{"compound": "wurtzite AlN", "system": "(0001) film at -1% biaxial strain, uniform polarization reversal through the layered hexagonal structure", "method": "LDA", "remark": "the same calculation in r2SCAN+rVV10 missed its lab check; real films switch at far lower fields", "intrinsic coercive field from the maximum slope of the switching path, forward [MV/cm]": 43.1, "homogeneous-switching coercive field from the path's steepest slope, backward [MV/cm]": 43.4}
{"compound": "gaseous ZnEt(NHtBu)", "system": "name: (tert-butylamido)(ethyl)zinc", "method": "binary-encounter-Bethe (BEB) theory on Hartree-Fock orbitals with an ωB97M-V threshold", "remark": "not checked against measurements", "total electron impact ionisation cross-section at 50 eV [Å²]": 19.9, "total electron impact ionisation cross-section at 70 eV [Å²]": 21.3, "total electron impact ionisation cross-section at 100 eV [Å²]": 21.0, "total electron impact ionisation cross-section at 200 eV [Å²]": 17.0, "total electron impact ionisation cross-section at 500 eV [Å²]": 10.3, "total electron impact ionisation cross-section at 1000 eV [Å²]": 6.36}
{"compound": "bare a-InGaZnO4", "system": "C atom (bonded to 3 H and Ga; C-Ga 1.95 Å) of intact adsorbed GaMe3, θ = 0.86 nm⁻²", "method": "r2SCAN+rVV10", "remark": "one small patch, and a learned potential made the glass; at best metastable, as a reacted form is lower", "C–H bond length [angstrom]": 1.09, "height above the topmost non-hydrogen atom of the adsorbate-free surface [angstrom]": 2.8}
{"compound": "amorphous In-Ga-Zn-O (In:Ga:Zn = 3:2:1)", "system": "Zn atom (neighbours O at 1.88, 1.95, 2.01 and 2.28 Å; nearest metal Ga at 2.87 Å; 2.53 Å from the defect) at an O vacancy (charge +2; the missing O was bonded to 2 In, 1 Ga and 1 Zn; nearest metals Zn at 2.5 Å, In at 2.8 Å, Ga at 2.8 Å, In at 3.3 Å and In at 3.5 Å)", "method": "LAK ΔSCF on r2SCAN geometries", "remark": "not checked against measurements; a learned potential made the glass; includes a lasting rearrangement of the glass; without the cell's charged background, about 0.2 eV higher per unit of positive charge", "core-electron binding energy shift ΔCEBE of Zn 2p from the Zn mean in the defect-free film [eV]": 0.82}
{"compound": "amorphous In-Ga oxide (In:Ga = 3:1)", "system": "O atom (bonded to 4 In; 3.56 Å from the defect) at an O vacancy (charge +2; the missing O was bonded to 3 In; nearest metals In at 2.2 Å, In at 2.3 Å, In at 2.3 Å, In at 3.6 Å and In at 3.6 Å)", "method": "r2SCAN", "remark": "not checked against measurements; a learned potential made the glass; without the cell's charged background, about 0.2 eV higher per unit of positive charge; with the core hole its sign may differ", "O 1s XPS binding energy shift (initial-state approximation) referenced to the mean of all O sites in the defect-free film [eV]": 0.21, "initial-state chemical shift of the O 1s XPS binding energy from the same atom's defect-free value [eV]": 0.08}
{"compound": "dissociative electron ionisation of an isolated CF3CF=CHF molecule into CHFCFCF2⁺, atomic fluorine and 2 outgoing electrons", "system": "parent molecule: (Z)-1,2,3,3,3-pentafluoropropene", "method": "r2SCAN-D4//ωB97X-D3(BJ)", "thermodynamic energy threshold E_thr at 0 K [eV]": 12.74}
{"compound": "β-Si3N4(0001) termination carrying 6.0 NH2 + 6.0 NH per nm²", "system": "N atom (in C7H13HfN2; bonded to 2 H and Hf; donating an H bond to N) of the adsorbed product of the step N-Hf(C5H5)(NMe2)2* + NH3 → N-Hf(C5H5)(NH2)(NMe2)* + HNMe2 (earlier: HfCp(NMe2)3 binds at N-H and loses NMe2 as HNMe2), θ = 0.67 nm⁻²", "method": "PBEsol ΔSCF on r2SCAN+rVV10 geometries", "remark": "its lab check passed, but had no case like this; the product may have lower forms", "nitrogen 1s ionisation energy referred to the adsorbate-free surface's vacuum level after calibration against a single measured line [eV]": 401.44, "ΔEB(N 1s) relative to the substrate line [eV]": 0.89}
{"compound": "Hf0.5Zr0.5O2:Mg (Pca2₁, 6.25% cation-site substitution, 3.12% of O sites vacant for charge balance)", "system": "(001) layer strained biaxially by -2%, random alloy modelled by a single Hf15Zr15Mg2O62 SQS, no domain walls, long axis as 1 and polarization direction as 3, fluorite taken as the nonpolar reference", "method": "PBEsol", "remark": "not checked against measurements", "piezoelectric tensor element e33 [C/m2]": 0.12, "piezoelectric tensor element e31 [C/m2]": 0.61, "piezoelectric tensor element e32 [C/m2]": -1.19, "piezoelectric tensor element e15 [C/m2]": 0.31, "piezoelectric tensor element e24 [C/m2]": 1.02}
{"compound": "C2H6/Ni(111), clean surface", "system": "molecular adsorption, coverage 1.20 nm⁻²", "method": "r2SCAN+rVV10", "closest-contact distance between adsorbate H and surface Ni atoms not bonded to each other [angstrom]": 2.32, "largest-magnitude change in C-H bond length on adsorption (signed) [angstrom]": 0.012, "largest Δr(C–C) upon adsorption [angstrom]": -0.004}
{"compound": "cubic AlNi", "space_group": "Pm-3m, cubic", "system": "bound Br–vacancy pair, with the vacancy on the Al site,, Br coordinated by 8 Ni and 6 Al, vacancy formation energy included, Br referenced to Br2 gas and removed Al to elemental Al", "method": "r2SCAN+rVV10 on rescaled r2SCAN geometries", "remark": "not checked against measurements", "E_sol (no ZPE) [eV]": 4.38, "impurity solution energy after r2SCAN zero-point correction [eV]": 4.39}
{"compound": "TS1 for Al-O cleavage of AlF2(H2O)-OAl(OH)2(H2O) (Al2O3 cluster model) by aqueous F⁻", "system": "3 further explicit waters, etchant at 1 mol/L, a path on which the metal first binds the new group; at this point: Al-F forms and H transfer", "method": "ωB97M-V/SMD//B3LYP-D4", "Al(central)–O(leaving) Wiberg index": 0.43, "net atomic charge of the aluminum centre from intrinsic atomic orbitals [e]": 1.56, "IAO partial charge of the leaving oxygen atom [e]": -0.92, "forming-bond Al–F Wiberg index": 0.17}
{"compound": "H atom transfer from adsorbed Si3H8 to the Si-terminated (112) surface of tetragonal MoSi2, leaving SiH3SiHSiH3*", "method": "harmonic transition-state theory on rev-vdW-DF2", "remark": "this method missed its lab check on barriers", "log10 of the forward rate constant in s⁻¹ at 200 °C": 8.6, "log10 of the forward rate constant in s⁻¹ at 300 °C": 9.2, "log10 of the forward rate constant in s⁻¹ at 400 °C": 9.6, "log10 of the reverse reaction rate per site in s⁻¹ at unit coverages and 300 °C": -1.0, "log10 of the reactive uptake coefficient per gas-surface collision at T = 300 °C": -2.8}
{"compound": "surface reaction cyclo[CH(O)CHCHCHCHCH](ads) → cyclo[CCHCH(O)CHCHCH](ads) + H(ads) on Ru(10-15)", "method": "r2SCAN+rVV10//rev-vdW-DF2", "remark": "not checked against measurements", "reaction energy with each species adsorbed separately [eV]": -0.06}
{"compound": "Cl on O's site in amorphous In-Ga-Zn oxide (In:Ga:Zn = 1:1:2)", "system": "at an O site originally bonded to Zn at 1.97 Å, Zn at 2.07 Å, In at 2.13 Å, In at 2.29 Å", "method": "HSE06 (relaxed in HSE06)", "remark": "a learned potential made the glass; not checked against measurements; one site in one model", "ΔE for filling V_O with ½Cl2 (q = 0 → +1, EF = E_CBM, negative if favorable) [eV]": -1.70, "ΔE for filling V_O with ½Cl2 (q = +2 → +1, EF = E_CBM, negative if favorable) [eV]": -2.65}
{"compound": "tetragonal ordered Ge0.25Si0.75", "space_group": "P-4m2, tetragonal", "system": "Ge-site Cu, chemically ordered alloy", "method": "DD-RSH-CAM", "remark": "a charge may not be stable; a further charge may be stable; this method missed its lab check", "lower limit of the stable charge states [e]": -2}
{"compound": "polar o-HfO2 with 6.25% of the cations replaced by Ti", "system": "zero external stress, single Hf30Ti2O64 SQS cell, concerted ferroelectric switching by O migration across the cation layers via Pbcm", "method": "PBEsol", "remark": "the same calculation in r2SCAN+rVV10 missed its lab check; real films switch at far lower fields", "intrinsic coercive field from the maximum slope of the switching path, forward [MV/cm]": 17.4, "homogeneous-switching coercive field from the path's steepest slope, backward [MV/cm]": 17.3}
{"compound": "dissociative attachment process e + GaH(NH3) → H⁻ + Ga(NH3) in the gas phase", "method": "ωB97M-V//ωB97X-D3(BJ)", "remark": "not checked against measurements", "thermodynamic energy threshold E_thr at 0 K [eV]": 2.09}
{"compound": "a-SiO2 slab with 4.1 surface OH per nm²", "system": "reaction O-H* + Si(OH)(OtBu)3 → O-Si(OH)(OtBu)2* + tBuOH (Si(OH)(OtBu)3 = tris(tert-butoxy)(hydroxy)silane), surface cell area 1.45 nm², p = 10 Pa", "method": "transition-state theory on optB88-vdW//r2SCAN+rVV10", "remark": "r2SCAN+rVV10 missed its lab check on sticking probabilities; one patch of a glass that a learned potential made; the slab has a lower form; with estimated vibrations", "log10 of the site-normalised net rate (s⁻¹) at 150 °C, parallel reactions not considered": -6.3, "log10 of the site-normalised net rate (s⁻¹) at 250 °C, parallel reactions not considered": -2.9, "log10 of the site-normalised net rate (s⁻¹) at 350 °C, parallel reactions not considered": -1.9, "log10 of the site-normalised net rate (s⁻¹) at 450 °C, parallel reactions not considered": -2.3}
{"compound": "gas-phase reaction In(acac) → In + acac", "system": "acac: acetylacetonato", "method": "a collision-limit estimate on ωB97M(2)//PBE0-D3(BJ)", "remark": "not checked against measurements; spin-orbit coupling is treated only roughly", "common logarithm of an upper bound on the high-pressure-limit rate constant in s⁻¹ at 200 °C": -24.7, "common logarithm of an upper bound on the high-pressure-limit rate constant in s⁻¹ at 300 °C": -17.5, "common logarithm of an upper bound on the high-pressure-limit rate constant in s⁻¹ at 400 °C": -12.3}
{"compound": "wurtzite ZnO", "space_group": "P63mc", "system": "interstitial K", "method": "HSE06 + a hydrogenic model with r2SCAN's band mass", "remark": "a lower state may be missing; the host's gap may be too narrow; this method missed its lab check", "(+/0) thermodynamic transition level above the valence band edge [eV]": 2.51, "(+/0) thermodynamic transition level below the conduction band edge [eV]": 0.03}
{"compound": "the 180° domain wall on (010) in polar orthorhombic (Pca21) ZrO2", "system": "with the tetragonal pattern reversed and the polar layers shifted by half a cell, at -2% biaxial strain across the polar axis", "method": "r2SCAN", "remark": "not checked against measurements; the wall didn't survive in r2SCAN+rVV10; the cell's two walls differ", "domain wall energy [mJ/m²]": 266.7, "barrier for the whole wall to move one step, with oxygen staying in its cation tetrahedron [mJ/m²]": 298.7}
{"compound": "alpha-Al2O3", "system": "Al-site Bi, charge 0, atom: Bi with 6 O at 2.14 to 2.34 Å, part of the defect", "method": "r2SCAN ΔSCF", "remark": "such values missed their lab check, which had only other elements; the frozen core may make Bi's shifts too large", "ΔEB(Bi 4f) relative to Bi_Al (q = +2) [eV]": -2.38, "initial-state component of the Bi 4f XPS chemical shift, referenced to bismuth substituting for aluminum in the +2 charge state [eV]": -2.66, "Bi 4f XPS shift due to final-state effects (referenced to bismuth substituting for aluminum in the +2 charge state) [eV]": 0.28}
{"compound": "reaction chain-C6* → 2 CCC* on Al/Ir-terminated IrAl(110)", "system": "chain-C6: a chain of bare carbon atoms", "method": "rev-vdW-DF2", "remark": "not checked against measurements", "reaction energy with each species adsorbed separately [eV]": 0.82}
{"compound": "the gas-phase dissociative ionization e⁻ + AlMe2(NEt2) → AlMe(NEt2) + CH3⁺ + 2 e⁻", "method": "r2SCAN-D4//ωB97X-D3(BJ)", "remark": "not checked against measurements", "thermodynamic energy threshold E_thr at 0 K [eV]": 13.43}